Calculated properties

- amorphous InGaZnO4 (cooled at 270 K/ps), O atom (bonded to 1 In and 3 Zn at 2.01 to 2.06 Å), defect-free, quenched sample 5: HSE06 on r2SCAN geometries (remark: such values missed their lab check; a learned potential made the glass; the sign means little, as η is near 1) ¹⁷O quadrupolar coupling constant C_Q 1.91 MHz